formula & symmetry & system & theory & remark & photon energy at which the absorption coefficient reaches 1 μm⁻¹ [eV] \\
\hline
Ba$_3$SiO$_3$ & No. 121 & gap: HSE06, wavelength: 808, thickness: 500 & r²SCAN with independent particles and HSE06's gap, where absorption reaches 1 per μm & - & 1.23 \\
rock-salt SrTe & Fm-3m & gap: own, wavelength: 450, thickness: 500 & r²SCAN with independent particles and r²SCAN's gap, where absorption reaches 1 per μm & by direct transitions alone, 0.74 eV above the indirect gap & 2.91 \\
AlLiSeBr$_2$ & No. 9 & gap: HSE06, wavelength: 589, thickness: 500 & r²SCAN with independent particles and HSE06's gap, where absorption reaches 1 per μm & - & 4.79 \\
KZn2PS & I4mm & gap: G0W0, wavelength: 589, thickness: 500 & r²SCAN with independent particles and G0W0's gap, where absorption reaches 1 per μm & by direct transitions alone, 0.09 eV above the indirect gap & 3.25 \\
BaB$_2$O$_3$F$_2$ & No. 157 & gap: HSE06, wavelength: 589, thickness: 500 & r²SCAN with independent particles and HSE06's gap, where absorption reaches 1 per μm & by direct transitions alone, 0.24 eV above the indirect gap & 9.19 \\
WSr$_2$O$_4$F$_2$ & No. 2 & gap: HSE06, wavelength: 589, thickness: 500 & r²SCAN with independent particles and HSE06's gap, where absorption reaches 1 per μm & - & 6.55 \\
RbGeH$_3$ & No. 62 & gap: HSE06, wavelength: 589, thickness: 500 & r²SCAN+rVV10 with independent particles and HSE06's gap, where absorption reaches 1 per μm & - & 3.47 \\
Sn$_2$AcKO$_6$ & No. 121 & gap: HSE06, wavelength: 589, thickness: 500 & r²SCAN+rVV10 with independent particles and HSE06's gap, where absorption reaches 1 per μm & by direct transitions alone, 0.63 eV above the indirect gap & 3.82 \\
SnK$_2$Ge$_2$O$_7$ & No. 15 & gap: HSE06, wavelength: 589, thickness: 500 & r²SCAN with independent particles and HSE06's gap, where absorption reaches 1 per μm & by direct transitions alone, 0.22 eV above the indirect gap & 4.76 \\
Ca$_2$SrH$_4$Te & No. 123 & gap: HSE06, wavelength: 589, thickness: 500 & r²SCAN with independent particles and HSE06's gap, where absorption reaches 1 per μm & by direct transitions alone, 1.60 eV above the indirect gap & 2.68 \\
AgCoS2 & R-3m & gap: HSE06, wavelength: 2000, thickness: 500 & r²SCAN+rVV10 with independent particles and HSE06's gap, where absorption reaches 1 per μm & by direct transitions alone, 1.23 eV above the indirect gap & 2.47 \\
MgTlPS$_4$ & No. 23 & gap: HSE06, wavelength: 589, thickness: 500 & r²SCAN+rVV10 with independent particles and HSE06's gap, where absorption reaches 1 per μm & by direct transitions alone, 0.27 eV above the indirect gap & 3.95 \\
Eu$_2$SrCl$_6$ & No. 164 & gap: HSE06, wavelength: 589, thickness: 500 & r²SCAN with independent particles and HSE06's gap, where absorption reaches 1 per μm & - & 3.92 \\
HfO$_2$ & No. 137 & gap: HSE06, wavelength: 589, thickness: 500 & r²SCAN with independent particles and HSE06's gap, where absorption reaches 1 per μm & by direct transitions alone, 0.09 eV above the indirect gap & 6.46 \\
spinel CdLu$_2$Se$_4$ & - & gap: G0W0, wavelength: 589, thickness: 500 & r²SCAN+rVV10 with independent particles and G0W0's gap, where absorption reaches 1 per μm & - & 2.09 \\
Sn$_3$Li$_2$O$_7$ & No. 12 & gap: HSE06, wavelength: 589, thickness: 500 & r²SCAN+rVV10 with independent particles and HSE06's gap, where absorption reaches 1 per μm & by direct transitions alone, 0.24 eV above the indirect gap & 4.33 \\